Simulation summary

When polar orthorhombic (Pca21) HfO<sub>2</sub> with Pr on 18.8% of the cation sites and compensating vacancies on 4.69% of the O sites (zero pressure, one Hf<sub>26</sub>Pr<sub>6</sub>O<sub>61</sub> SQS) is calculated with DFT-PBEsol (remark: not checked against measurements; the polar phase is strongly distorted), the Hill-averaged bulk modulus is 198 GPa and the G<sub>VRH</sub> is 87 GPa.
We ran r2SCAN+rVV10 on polar orthorhombic (Pca21) HfO2 with Mg on 6.25% of the cation sites and W on 6.25% of the cation sites (stress-free, one quasi-random Hf28Mg2W2O64 cell) (remark: not checked against measurements) and found that its Hill-averaged bulk modulus is 207 GPa and its G<sub>VRH</sub> is 111 GPa.
We ran r2SCAN+rVV10 on P42/nmc tetragonal ZrO<sub>2</sub>:(Al,Cl), Al on 3.12% of cation sites, Cl on 1.56% of anion sites (zero pressure, one Zr<sub>31</sub>AlO<sub>63</sub>Cl SQS) (remark: not checked against measurements) and found that its Hill-averaged bulk modulus is 184 GPa and its G<sub>VRH</sub> is 65 GPa.
When polar orthorhombic (Pca21) Hf0.5Zr0.5O2 with Sr on 6.25% of the cation sites and Ta on 12.5% of the cation sites (stress-free, one quasi-random Hf13Zr13Ta4Sr2O64 cell) is calculated with DFT-HSE06 (remark: not checked against measurements), the Hill-averaged bulk modulus is 181 GPa and the G<sub>VRH</sub> is 94 GPa.
We ran r2SCAN+rVV10 on Hf<sub>0.75</sub>Zr<sub>0.25</sub>O<sub>2</sub> with the monoclinic P21/c structure, Mg acceptors on 3.12% of the cation sublattice, O-site vacancies (1.56%) providing charge compensation (zero pressure, one Hf<sub>23</sub>Zr<sub>8</sub>MgO<sub>63</sub> SQS) (remark: not checked against measurements) and found that its Hill-averaged bulk modulus is 196 GPa and its G<sub>VRH</sub> is 98 GPa.
When Pca2₁ Hf<sub>0.5</sub>Zr<sub>0.5</sub>O<sub>2</sub> with Zn on 6.25% and W on 6.25% of the cation sites (zero pressure, one Hf<sub>14</sub>Zr<sub>14</sub>Zn<sub>2</sub>W<sub>2</sub>O<sub>64</sub> SQS) is calculated with DFT-PBEsol (remark: not checked against measurements), the Hill-averaged bulk modulus is 195 GPa and the G<sub>VRH</sub> is 96 GPa.
We ran DFT-PBEsol on Pca2₁ Hf<sub>0.5</sub>Zr<sub>0.5</sub>O<sub>2</sub> with Sr on 6.25% and Nb on 12.5% of the cation sites (zero pressure, one Hf<sub>13</sub>Zr<sub>13</sub>Nb<sub>4</sub>Sr<sub>2</sub>O<sub>64</sub> SQS) (remark: not checked against measurements) and found that its Hill-averaged bulk modulus is 193 GPa and its G<sub>VRH</sub> is 91 GPa.
We ran DFT-r2SCAN on Pca2₁ Hf<sub>0.5</sub>Zr<sub>0.5</sub>O<sub>2</sub> with Mg on 6.25% and Ta on 12.5% of the cation sites (zero pressure, one Hf<sub>13</sub>Zr<sub>13</sub>Ta<sub>4</sub>Mg<sub>2</sub>O<sub>64</sub> SQS) (remark: not checked against measurements) and found that its Hill-averaged bulk modulus is 192 GPa and its G<sub>VRH</sub> is 104 GPa.
When Pca2₁ Hf<sub>0.5</sub>Zr<sub>0.5</sub>O<sub>2</sub> with Ba on 3.12% and W on 3.12% of the cation sites (zero pressure, one Hf<sub>15</sub>Zr<sub>15</sub>BaWO<sub>64</sub> SQS) is calculated with DFT-PBEsol (remark: not checked against measurements), the Hill-averaged bulk modulus is 190 GPa and the G<sub>VRH</sub> is 97 GPa.
When polar orthorhombic (Pca21) Hf0.25Zr0.75O2 with La on 12.5% of the cation sites and compensating vacancies on 3.12% of the O sites (stress-free, one quasi-random Zr21Hf7La4O62 cell) is calculated with DFT-HSE06 (remark: not checked against measurements; the polar phase is strongly distorted), the Hill-averaged bulk modulus is 175 GPa and the G<sub>VRH</sub> is 80 GPa.
We ran r2SCAN+rVV10 on Ga+V co-substituted ZrO<sub>2</sub> with the tetragonal P42/nmc structure (cation-site fractions: 3.12% Ga, 3.12% V) (zero pressure, one Zr<sub>30</sub>GaVO<sub>64</sub> SQS) (remark: not checked against measurements) and found that its Hill-averaged bulk modulus is 190 GPa and its G<sub>VRH</sub> is 61 GPa.
When polar orthorhombic (Pca21) HfO2 with Y on 12.5% of the cation sites and W on 6.25% of the cation sites (stress-free, one quasi-random Hf26Y4W2O64 cell) is calculated with r2SCAN+rVV10 (remark: not checked against measurements), the Hill-averaged bulk modulus is 197 GPa and the G<sub>VRH</sub> is 105 GPa.